Calculated properties

At the r²SCAN+rVV10 level, wurtzite ZnO with Mg on 50% of the cation sites ((0001) film at +3% biaxial strain, one quasi-random Zn24Mg24O48 cell, single domain) shows a clamped-ion piezoelectric stress constant e33 of -0.24 C/m², an ionic contribution to the piezoelectric coefficient e33 of 2.86 C/m² and a clamped-ion elastic stiffness constant c33 of 236 GPa.
At the r²SCAN+rVV10 level, wurtzite-structure ZnO containing 4.17 at.% sodium and 4.17 at.% yttrium relative to total cations (cell and ions relaxed to zero stress, one Zn<sub>44</sub>Na<sub>2</sub>Y<sub>2</sub>O<sub>48</sub> SQS cell, single ferroelectric domain) shows a clamped-ion piezoelectric stress constant e33 of -0.63 C/m², an ionic contribution to the piezoelectric coefficient e33 of 2.19 C/m² and a clamped-ion elastic stiffness constant c33 of 291 GPa.